First-principles data

Task: estimate the PBEsol result for Ag$_{5}$In$_{3}$O$_{4}$ in C2/m.
Answer: mean atomic volume 18.4 Å^3/atom

Task: estimate the PW91 result for CdHgSe2 in P3m1 (remark: doubtful: so small a gap may close between the k-points).
Answer: calculated band gap E$_{g}$ 0.03 eV